At the PBE level, TaNbN₂ (112̄0) (space group P6̄m2) (8.9-Å-thick slab) shows a work function Φ of 4.03 eV.
According to r2SCAN, a thin film exposing the (100) face of Pd₂InSb (≈8-Å-thick layer with the outermost In substituted by Au, indices in the ordered crystal's lattice basis) has a work function Φ of 5.02 eV.
According to PBEsol, PtZnSn₂ (101̄0) (space group P3̄m1) (3.8-Å-thick slab) has a work function Φ of 4.33 eV.
At the PBEsol level, bcc tantalum (110) (11.6-Å-thick slab) shows a work function Φ of 4.86 eV. As measured, it has a work function of 4.8 eV (single crystal, (110) face, linear temperature fit extrapolated to 0 K, thermionic emission).
At the PBE level, a free-standing 2D crystal of PbSi₃C₃Sn (remark: doubtful) shows a work function Φ of 4.63 eV.
At the PBEsol level, δ′-niobium nitride (101̄0) (space group P6₃/mmc) (5.1-Å-thick slab) shows a work function Φ of 3.60 eV. In experiments on NbN (phase not stated), the work function is 3.92 eV.
At the RPBE level, Zr₂CN (010) (space group C2/m) (8.2-Å-thick slab) shows a work function Φ of 2.41 eV.
At the PBEsol level, the (110) surface of L10 IrV (space group P4/mmm) (11.5 Å film) shows a work function Φ of 4.84 eV.
According to PBEsol, VNbO₄ (110) (space group I4₁md) (9.4-Å-thick slab) has a work function Φ of 5.28 eV.
According to PBEsol, Cl substituting for S in a sheet of TaS2 (1 in 24) has a work function Φ of 5.24 eV.
According to PBEsol, a free-standing 2D crystal of Pt₂SSe₃ (space group P2/m) (2L) has a work function Φ of 4.73 eV.
At the PBE level, the point defect As_Se (site 1 of 4) in a sheet of Sn₂GeS₂Se₄ (25% As-doped) (remark: doubtful) shows a work function Φ of 4.35 eV.
According to LDA, NaHg₂ (101̄0) (space group P6/mmm) (13.5-Å-thick slab) has a work function Φ of 4.15 eV.
According to PBE, Li₂ZnSi₃ (112̄0) (space group P3m1) (6.1-Å-thick slab) has a work function Φ of 4.38 eV.
At the LDA level, a free-standing 2D crystal of ZrSnS₂Se₂ (space group Pm) (thickness 1 layer) (remark: doubtful) shows a work function Φ of 6.23 eV.
According to PBE, RuCu₂ (001) (space group I4/mmm) (11.6-Å-thick slab) has a work function Φ of 4.70 eV.
At the PBE level, iron palladium (112̄0) (space group R3̄m) (8.0-Å-thick slab) shows a work function Φ of 4.47 eV.
According to r2SCAN, δ-Pd₂Al₃ (0001) (15.7-Å-thick slab) has a work function Φ of 4.42 eV.
According to PBE, Pd₃Zn (0001) (space group P6₃/mmc) (9.0-Å-thick slab) has a work function Φ of 4.87 eV.
At the WC level, a (010) film of NiCu2 (about 11 Å thick, with Ag for the outermost Cu) shows a work function Φ of 4.69 eV.
At the LDA level, TiPdSi₂ (100) (space group Pmn2₁) (5.9-Å-thick slab) shows a work function Φ of 4.78 eV.
According to PBE+D3, the (110) surface of CdIn (space group P4/nmm) (4.5 Å film) has a work function Φ of 4.12 eV.
According to PBEsol, a thin film exposing the (101̄0) face of tantalum nitride (approximately 8 Å thick, with Nb on the outermost Ta sites) has a work function Φ of 4.08 eV.
According to PBE, NiAs-type AuSn (101̄0) (7.5-Å-thick slab) has a work function Φ of 4.03 eV.